Task: estimate the r2SCAN+rVV10 result for Tl3AtBr2 (Immm).
Answer: electron mass (along a) 0.30 m_e, electron mass (along c) 0.30 m_e and electron mass (along b) 0.34 m_e

Task: estimate the r2SCAN shifted to the HSE06 gap result for AgZnScCl6 (P-31c).
Answer: onset of direct absorption at 1 per μm 4.50 eV, theoretical onset above band gap 0.07 eV, onset of direct absorption at 10 per μm 4.74 eV, direct absorption at 589 nm 0.00 per μm and efficiency of an ideal solar cell 0.5 μm thick by direct absorption 0.0 %